Simulation summary

Formula & Space group & System & Method & Θ$_D$ (elastic) [K] & measured \\
\hline
TaAs & Cmcm & - & PBEsol & 360.4 & - \\
tetragonal ordered Mg$_{0.5}$Cd$_{0.5}$ & P4/mmm & - & MACE-MPA-0 (machine-learned potential) & 177.1 & - \\
zincblende CdSe & - & - & LDA & 183.7 & CdSe (P63mc): Debye temperature 181 K \\
orthorhombic CuRu$_5$W$_2$ & Amm2 & - & r2SCAN & 450.4 & - \\
orthorhombic GaSc & Pnma & fixed ScSi cell & r2SCAN & 417.9 & - \\
B2 FeRh & Pm-3m & - & vdW-DF-cx & 395.8 & - \\
orthorhombic AuBaGa$_2$ & Cmcm & - & PBEsol & 191.2 & - \\
monoclinic CGeSi$_3$ & C2/m & - & MACE-MPA-0 (machine-learned potential) & 449.6 & - \\
rhombohedral AgAl$_4$Cu$_3$O$_8$ & R$\bar{3}$m & - & r2SCAN & 596.7 & - \\
VS & I41md & - & PBEsol & 663.5 & - \\
tetragonal Au$_6$VZn & P4/mmm & - & MACE-MPA-0 (machine-learned potential) & 163.1 & - \\
PtRu & R-3m & - & PBEsol & 418.4 & - \\
monoclinic OsSi$_2$Zr$_2$ & C2/m & - & PBEsol & 444.6 & - \\
triclinic Au$_3$Ba$_8$Cu$_3$Zn$_2$ & P1 & - & PET-OMat-S (machine-learned potential) & 130.6 & - \\
orthorhombic Pt$_2$TaW$_3$ & Cmmm & - & r2SCAN & 287.4 & - \\
monoclinic Bi$_3$SeTe$_5$Tl$_3$ & Cm & - & PBEsol & 142.4 & - \\